Calculated properties

hybrid DFT (HSE06) run on Si vacancy with added H near the interface of SiO2 on the polar faces of 4H-SiC, 3.2 Å into the 4H-SiC from its (0001) silicon-face interface with SiO2 (interface 1) (remark: one site in one model; a metastable level; a broken-symmetry spin state; this method missed its lab check) finished: 0/-1 CTL referenced to the 4H-SiC VBM = 1.36 eV